Calculated properties

r2SCAN+U gives Ru3O8 [P21/c] a calculated electronic band gap of 0.00 eV.
r2SCAN+U gives Ru2VO6 [P2_1, no. 4] a calculated electronic band gap of 0.11 eV.
r2SCAN+rVV10 predicts that AgGeSiTe4 [P2/c] has a calculated electronic band gap of 0.25 eV.
r²SCAN predicts that Ba3SrTi2Re2O12 [Pn-3m, no. 224] has a calculated electronic band gap of 0.00 eV.
HSE06 predicts that HgP2 [P-3m1, no. 164] (remark: without spin-orbit coupling) has a calculated electronic band gap of 0.14 eV.
r²SCAN predicts that protoenstatite (MgSiO3) has a calculated electronic band gap of 5.54 eV. In experiments on MgSiO3 (enstatite, Pbca), the band gap is 8.8 eV (300 K, normal-incidence specular reflectance).
r²SCAN gives CsFeMoO5 [Pna2_1, no. 33] a calculated electronic band gap of 1.13 eV.
r²SCAN predicts that MgAuAl2 [Cmcm, no. 63] has a calculated electronic band gap of 0.00 eV.